Computed values

TaNbN2 (P-6m2), (11-20)-oriented surface, 8.8 Å film
functional: MACE-MPA-0 (machine-learned potential)
surface formation energy: 2.57 J/m²

NiIn6Bi2 (P-62m), (10-10)-oriented surface, 20.6 Å film
functional: r2SCAN+rVV10
work function φ: 4.25 eV

Au5Cu2 (C2/c), (110)-oriented surface, 8.9 Å film
functional: PET-OMAD-S (machine-learned potential)
surface formation energy: 1.17 J/m²

Ta2Se (P4/nmm)
functional: PBEsol
density of states N(E) averaged over approximately EF ± 0.4 eV: 0.598 states/eV per atom

SrAl, (11-20) film, about 9 Å thick, with Sn for the outermost Al
functional: optB88-vdW
density of states N(E) averaged over approximately EF ± 0.2 eV: 0.585 states/eV per atom

Ga2SeS (Pm), sheet, 1 layer
functional: r2SCAN+D3(BJ)
theoretical lowest direct band-gap energy E_dir: 2.762 eV

RbKAuP (Amm2), neutral antisite K on the Au sublattice (K_Au), 32-atom cell
functional: HSE06
theoretical max. energy gap near EF: 1.169 eV
theoretical energy of the lowest unoccupied state relative to the highest occupied state: 1.169 eV

hexagonal Mn3Ge (P63/mmc), Ag substituting for Ge, 1 in 6
functional: HSE06
remark: doubtful: it includes the strain energy of another functional's geometry
ΔE_sub: -0.58 eV

Mn2FeB2 (P4/mbm), (101)-oriented surface, 9.0 Å film
functional: PBEsol
work function φ: 4.33 eV

AgAl7 (R-3m), (11-20)-oriented surface, 7.2 Å film
functional: r2SCAN
⟨dNN⟩: 2.748 Å
geometric slab thickness excluding atomic radii: 5.843 Å
shortest interatomic distance d_min: 2.715 Å

InNH5OF4 (P-1), neutral vacancy on the H sublattice (V_H) (site 3 of 5), 24-atom cell
functional: GW (G0W0@r2SCAN)
remark: doubtful
theoretical max. energy gap near EF: 5.497 eV

rock-salt magnesium selenide (Fm-3m), Be dopant on a Mg site (Be_Mg), 1 in 27
functional: r2SCAN
lattice constant a: 5.477 Å
mean dopant–neighbour distance over the 6 closest atoms: 2.645 Å
relative variation of the volume per atom: 0.211 %

Ga5Al2Sb7 (I-4m2)
functional: HSE06
theoretical max. energy gap near EF: 1.057 eV
theoretical energy of the lowest unoccupied state relative to the highest occupied state: 1.057 eV

Y3Pd2Zn (P-3m1), (10-10)-oriented surface, 4.3 Å film
functional: HSE06
remark: doubtful: it includes the strain energy of another functional's geometry
surface formation energy: 1.15 J/m²

orthorhombic strontium stannate (Pnma), Fe dopant on a Sn site (Fe_Sn), 1 in 8
functional: vdW-DF-cx
remark: doubtful
theoretical max. energy gap near EF: 0.661 eV
lab value: undoped SrSnO3 (orthorhombic perovskite, Pnma): band gap 4.27 eV (indirect)

RuFe2Al3 (P4/mmm), (110) surface, 4.1 Å film
functional: PBEsol
work function φ: 4.69 eV